We ran r²SCAN on Nb3WC4 in Fmm2 and found that its mass per unit volume is 9.398 g cm⁻³, its ⟨dNN⟩ is 2.217 Å, its lattice parameter a is 5.719 Å, its b lattice parameter is 6.039 Å, its unit-cell edge length c is 10.45 Å and its mean W–neighbor distance (6 nearest neighbors) is 2.223 Å.
We ran HSE06+D3 on WMoSSe3 in Pm and found that its V/N is 19.7 Å³ per atom.
We ran r²SCAN on a vanadium-for-Mo substitution in WC-type MoC (1 out of 18) and found that its DOS within ~0.4 eV of EF is 0.247 states/eV per atom.
When a slab cut parallel to the (110) plane of Ba2MgAu (slab thickness of about 8 Å, surface indexed in the ordered cell) is calculated with r²SCAN, the calculated energy band gap is 0.00 eV.